Computed values

When single-layer α-In2Se3 (subjected to -4% biaxial strain, after structural optimization of a polar input geometry, tetracoordinate metal beneath hexacoordinate metal) is calculated with PBEsol with spin-orbit coupling (remark: not checked against measurements; another form is lower than the polar one), the valence band maximum relative to the vacuum above (at Γ) is -5.893 eV and the conduction band minimum relative to the vacuum above (at Γ) is -5.202 eV. When the AbA CaC AcA CbC BcB polytype of 5-layer WSe2 (anion positions in capital letters, lowest atomic plane first) is calculated with HSE06 on r²SCAN+rVV10 geometries (remark: not checked against measurements), the valence band maximum relative to the vacuum above (at Γ) is -5.270 eV, the share of the valence band maximum on layer 1 from the bottom is 4 %, the share of the valence band maximum on layer 2 from the bottom is 19 %, the share of the valence band maximum on layer 3 from the bottom is 34 %, the share of the valence band maximum on layer 4 from the bottom is 34 % and the share of the valence band maximum on layer 5 from the bottom is 9 %. We ran HSE06 on r²SCAN+rVV10 geometries on the AbA BcB CaC AbA BcB CaC AbA polytype of 7-layer MoS2 (anion positions in capital letters, lowest atomic plane first) (remark: not checked against measurements) and found that its valence band maximum relative to the vacuum above (at Γ) is -5.831 eV, its share of the valence band maximum on layer 1 from the bottom is 0.00 %, its share of the valence band maximum on layer 2 from the bottom is 0.00 %, its share of the valence band maximum on layer 3 from the bottom is 3 %, its share of the valence band maximum on layer 4 from the bottom is 12 % and its share of the valence band maximum on layer 5 from the bottom is 32 %. When a 5-layer stack of WS2 in AbA CaC BcB CbC BcB stacking (anion positions in capital letters, lowest atomic plane first) is calculated with r²SCAN+rVV10 (remark: not checked against measurements), the valence band maximum relative to the vacuum above (at Γ) is -5.295 eV, the share of the valence band maximum on layer 1 from the bottom is 14 %, the share of the valence band maximum on layer 2 from the bottom is 40 %, the share of the valence band maximum on layer 3 from the bottom is 31 %, the share of the valence band maximum on layer 4 from the bottom is 13 % and the share of the valence band maximum on layer 5 from the bottom is 2 %. We ran HSE06 on r²SCAN+rVV10 geometries on rhombohedral-stacked bilayer BN (Ab Bc from bottom to top) (out-of-plane pressure of 4 GPa, stacking labeled bottom to top, anions in uppercase) (remark: not checked against measurements) and found that its valence band maximum relative to the vacuum above (at K) is -6.457 eV, its share of the valence band maximum on layer 1 from the bottom is 100 %, its share of the valence band maximum on layer 2 from the bottom is 0.00 %, its conduction band minimum relative to the vacuum above (at M) is -0.732 eV, its share of the conduction band minimum on layer 1 from the bottom is 35 % and its share of the conduction band minimum on layer 2 from the bottom is 65 %.